Calculated properties

| Compound | Symmetry | Case | experiment | Functional | Result |
|---|---|---|---|---|---|
| LiSmO2 | Pnma | - | LiSmO2 (δ, P21/c): density = 6.64 g/cm³ (powder, from unit cell) | GGA-PBE | crystal density 5.78 g cm⁻³; signed distance to the hull of all other phases (positive above) 4 meV atom⁻¹ |
| TlVF6 | P42/mcm | - | - | HSE | calculated band-gap energy 2.89 eV |
| SrCaMn2O6 | C2221 | - | - | r2SCAN+U | largest site-resolved magnetic moment 2.50 μB; min(E_non-FM) − EFM -42.5 meV per magnetic atom |
| Ta4NiSi | P4/mcc | - | - | r2SCAN+rVV10 | crystal density 14.34 g cm⁻³; E_coh per atom 7.63 eV atom⁻¹; N(EF) 0.69 per eV per atom |
| BeSb2 | I41/amd | - | - | r²SCAN | formation energy per atom -0.01 eV atom⁻¹ |
| Tl2InReO6 | Fm-3m | - | - | r2SCAN+rVV10 | volume per atom 13.4 Å³/atom |
| MgAg3Al2 | P-3m1 | spin-paired calculation | - | r²SCAN | volume per atom 16.6 Å³/atom |
| lanthanum vanadium trioxide | Pnma | - | - | r2SCAN+U | formation energy per atom -3.27 eV atom⁻¹ |
| Al3VO6 | R3 | - | - | GGA-PBE | crystal density 4.13 g cm⁻³; signed distance to the hull of all other phases (positive above) 67 meV atom⁻¹; E_coh per atom 6.18 eV atom⁻¹ |
| CuMnGaO4 | C2/c | - | - | r²SCAN | volume per atom 10.6 Å³/atom |
| Rb2PtAs2 | Cmcm | - | - | r2SCAN+rVV10 | K0 24 GPa |
| Mg2Ag5Ga3 | I4/m | - | - | r²SCAN | formation energy per atom -0.06 eV atom⁻¹ |
| orthorhombic calcium hafnium oxide | - | - | formation enthalpy = -433 kcal/mol (298 K) | r²SCAN | formation energy per atom -3.65 eV atom⁻¹ |
| KNa(BF4)2 | R32 | - | - | HSE | formation energy per atom -3.13 eV atom⁻¹ |
| orthorhombic lead dichloride | - | - | band gap = 4.86 eV (orthorhombic, 5 K, from n=1 and n=2 excitons, assumed hydrogenic, exciton series) | HSE | calculated band-gap energy 4.79 eV |
| HCl | Cmc21 | - | - | rev-vdW-DF2 | formation energy per atom -0.57 eV atom⁻¹ |